First-principles data

Calculations on a surface Cu atom (bonded to H and 8 Cu, and to Si of the adsorbate; 0.1 Å above the adsorbate-free surface's top heavy atom; one of 4 alike) beside reacted Si2H6 (split into 2 × SiH3 (on Cu)) on clean Cu(100) (adsorbed at a surface density of 0.99 × 10¹⁴ per cm²) with PBEsol ΔSCF on r2SCAN+rVV10 geometries (remark: its lab check passed, but had no case like this; other products may be lower) yield a Cu 2p3/2 BE (vs. EF, one-point calibration to experiment) of 933.04 eV and a ΔBE(Cu 2p3/2) vs. the substrate peak of 0.23 eV.